Computed values

Formula & Space group & Method & Result \\
\hline
trigonal ZnAlB & No. 164 & r2SCAN & L* 89; a* value 1; CIELAB b* -3; CIELAB chroma 3 \\
K3Mg2US6 & C2/m & r2SCAN & site-projected magnetic moment of U 1.21 μB \\
tetragonal Y2MgPt3Ge4 & No. 115 & r2SCAN & NN Pt–Ge separation 2.44 Å; NN Mg–Ge separation 2.62 Å; NN Y–Ge separation 3.11 Å \\
tetragonal Zr4TiIn5 & No. 123 & r2SCAN & electric field gradient Vzz at Ti -0.09 ×10²¹ V/m²; asymmetry parameter of the electric field gradient at Ti 0.00; unsigned quadrupole coupling constant (QCC) of Ti 0.566 MHz; highest nuclear quadrupole resonance frequency of titanium 0.121 MHz \\
CaSbF5 & Cc & r2SCAN & formation enthalpy -3.18 eV/atom \\
rhombohedral Mg3B7O13F & No. 161 & HSE06 & computed VBM–CBM gap 7.06 eV \\
monoclinic Ti2Nb3Zn2 & No. 12 & r2SCAN & net magnetic moment μ 0.29 Bohr magnetons per atom \\
orthorhombic Y6CoSn2 & No. 44 & r2SCAN & 5p orbital population per Sn atom (occupied states) 3.3; DOS-weighted average of E − EF over occupied Sn 5p states -1.99 eV \\